DFT results

According to r2SCAN+rVV10, C12H8Br2N4Ni (space group Pnnm, orthorhombic) has a me* (DOS) of 3.7 m₀, a Nc at 300 K of 1.8e+20 cm⁻³, an energy offset of the next same-spin conduction band of 0.00 eV, an E_CBM(opposite spin) − E_CBM of 0.02 eV, an effective mass (holes) of 1.3 m₀ and a mdh* of 2.8 m₀.
At the r2SCAN+rVV10 level, ordered Rb0.5K0.5AlCl4 (space group R-3, rhombohedral) shows a me* (DOS) of 0.43 m₀, a Nc at 300 K of 7.2e+18 cm⁻³, an energy separation to the next conduction band of 1.47 eV, an effective mass (holes) of 11 m₀, a mdh* of 20 m₀ and a NV (300 K) of 2.2e+21 cm⁻³.